| crystal | theory | new F–H bond length in the second product [Å] | F-H Mayer BO (bond formed, product 2) | Hirshfeld atomic charge of F in the second reaction product [e] |
|---|---|---|---|---|
| abstraction B(CH3)3(g) + F(g) → B(CH2)(CH3)2(g) + HF(g) | ωB97X-D3(BJ) | 0.93 | 0.97 | -0.22 |